First-principles data

| Crystal | Space group | Case | Functional | Remark | Result |
|---|---|---|---|---|---|
| CuAu-ordered GaAlAs2 | P-4m2 | Br on As's site, an ordered alloy | DD-RSH-CAM | a charge may not be stable | (+2/+1) charge transition level above the VBM 1.51 eV; (+2/+1) charge transition level below the CBM 0.50 eV; (+1/0) charge transition level above the VBM 1.51 eV; (+1/0) charge transition level below the CBM 0.50 eV; (0/-2) charge transition level above the VBM 1.99 eV; (0/-2) charge transition level below the CBM 0.03 eV |
| hydrogenated amorphous silicon (a-Si:H) containing 10% hydrogen (H12Si108 supercell) | - | reaction Si-Si + H2S → Si-SH + H-Si of one molecule with one Si-Si bond, at one 2.45 Å bond picked for a low product, with the attacked Si bonded to 1 H and 3 Si, and the leaving Si to 4 Si at angles of 109°, 119° and 122° to the bond | transition-state theory on r2SCAN+rVV10 | not checked against measurements; a learned potential made the glass; other bonds change too; some cells of the glass have a lower form; no tunnelling or back reaction | lg r at 400 °C (reaction frequency r per bond in s⁻¹, gas uptake equilibrated at 1 bar) -3.4; lg r at 900 °C (reaction frequency r per bond in s⁻¹, gas uptake equilibrated at 1 bar) 0.7 |
| pristine (010) facet of Pnma NiSi (smallest lattice constant b) | - | N atom (bonded to H and 2 C, and to Si of the surface) of intact adsorbed pyrrole, coverage 0.89 × 10¹⁴ cm⁻² | RPBE ΔSCF on r2SCAN+rVV10 geometries | its lab check passed, but had no case like this; the thin slab distorts; the surface is metastable, as it has a lower form | N 1s core-level binding energy relative to EF (calibrated against one experimental peak) 400.55 eV |
| WC | #187 | WC-type, (10-10)[0001] shear, other stress components relaxed | RPBE | - | Cauchy shear stress at 14.9% shear strain 31.1 GPa; Cauchy shear stress at 16.2% shear strain 30.6 GPa; Cauchy shear stress at 17.5% shear strain 29.8 GPa |
| cubic Y2O3 | Ia-3 | Cl on O's site, net spin 0 μB at charge +1 and 1 μB at charge 0 | HISS | such values missed their lab check | E_rel (q = +1, from the q = 0 geometry) 1.39 eV; mean number of phonons emitted (Huang–Rhys factor) on relaxing in charge state +1 from the charge 0 geometry 36; effective phonon energy at charge +1, +1/0 configuration coordinate 34 meV; effective phonon energy at charge 0, +1/0 configuration coordinate 35 meV |
| α-cristobalite SiO2(101) with 4.9 single silanols per nm² | - | reaction O-H* + SiH3(NsBu2) → O-SiH2(NsBu2)* + H2 (first ligand exchange; NsBu2 = di-sec-butylamido), 1.63 nm² cell | transition-state theory on HSE06-D3(BJ)//r2SCAN+rVV10 | r2SCAN+rVV10 missed its lab check on barriers | log10 of the first-order rate constant in s⁻¹ for barrier crossing from the adsorbed state at 100 °C -7.9; log10 of the first-order rate constant in s⁻¹ for barrier crossing from the adsorbed state at 200 °C -3.7; log10 of the first-order rate constant in s⁻¹ for barrier crossing from the adsorbed state at 300 °C -0.9; log10 of the first-order rate constant in s⁻¹ for barrier crossing from the adsorbed state at 400 °C 1.0 |
| amorphous Ga-Zn oxide (Ga:Zn = 1:2) | - | Ga atom (with a share of the trapped electrons; neighbours O at 1.87, 1.91 and 1.98 Å; nearest metal Zn at 2.37 Å; 2.91 Å from the defect) at interstitial H (charge -1; as a hydroxyl; nearest metals Zn at 2.3 Å, Zn at 2.4 Å, Zn at 2.4 Å, Zn at 2.7 Å and Ga at 2.9 Å) | r²SCAN | not checked against measurements; a learned potential made the glass; it may ionize in a larger cell; metals trap two of the electrons, and in HSE06 such forms are almost never as stable as charge +1; includes a lasting rearrangement of the glass; without the cell's charged background, about 0.2 eV higher per unit of positive charge; with the core hole its sign may differ | initial-state Ga 1s binding energy relative to the average for gallium in the defect-free film -0.29 eV; defect-induced initial-state shift in the Ga 1s binding energy of the same atom -0.57 eV |
| wurtzite GaN | #186 | Pd dopant on a Ga site (PdGa), charge 0, spin 3/2, about C3v symmetry, nucleus: Ga with 4 N at 1.93 to 1.95 Å, 3.21 Å from the atom with the most spin, mean of 6 alike | r2SCAN on HSE06 geometries | the isotropic part lacks core polarization; in a test radical the isotropic part was over 25% off the all-electron value | A_iso(⁶⁹Ga) -9.89 MHz; dipolar hyperfine coupling T(⁶⁹Ga) (A∥ = A_iso + 2T) -0.71 MHz |
| polar orthorhombic ZrO2 whose cation sites are 6.25% La and 6.25% Sc, with 3.12% of the O sites vacant to compensate | - | fully relaxed, one Zr28La2Sc2O62 special quasirandom structure (SQS), single-domain, x_1 along the long axis and x_3 along P, with P referenced to fluorite | LDA | not checked against measurements; a more distorted form of the stress-free polar phase is lower | e33 -1.50 C m⁻²; e31 -0.27 C m⁻²; e32 -1.45 C m⁻²; e15 0.04 C m⁻²; e24 0.77 C m⁻² |
| In-Ga-Zn oxide (amorphous, 2:1:3 metal atomic ratio) | - | Ga atom (bonded to 4 O at 1.82 to 1.90 Å) (the lower in coupling of 2 such), defect-free, melt-quenched sample 7 | LAK on r2SCAN geometries | such values missed their lab check; a learned potential made the glass | NQCC C_Q for Ga-71 -14.4 MHz |
| amorphous In-Ga-Zn oxide (In:Ga:Zn = 1:3:6) | - | O atom (bonded to 1 In and 3 Zn; 2.89 Å from the defect) at an O vacancy holding one H (charge +1; as H on metal; the missing O was bonded to 4 Zn; nearest metals Zn at 1.8 Å, Zn at 2.1 Å, Zn at 2.7 Å, Zn at 2.8 Å and Ga at 3.5 Å) | r²SCAN | not checked against measurements; a learned potential made the glass; without the cell's charged background, about 0.2 eV higher per unit of positive charge; with the core hole its sign may differ | initial-state O 1s binding energy relative to the average for oxygen in the defect-free film -0.44 eV; defect-induced initial-state shift in the O 1s binding energy of the same atom 0.05 eV |
| anatase TiO2 | - | Al dopant on a Ti site adjacent to a N dopant on an O site (AlTi–NO), charge +1, spin 1/2, about Cs symmetry, nucleus: O with 1 Al at 1.89 Å and 2 Ti at 1.90 to 1.96 Å, 2.66 Å from the atom with the most spin, mean of 2 alike | DD-PBE0 on HSE06 geometries | - | Fermi contact hyperfine coupling a_iso of ¹⁷O -10.1 MHz; axial component of the ¹⁷O hyperfine tensor, (A∥ − A_iso)/2 -2.04 MHz; eQV_zz/h at the ¹⁷O nucleus -1.06 MHz; Voronoi spin population of the atom 0.013 electrons |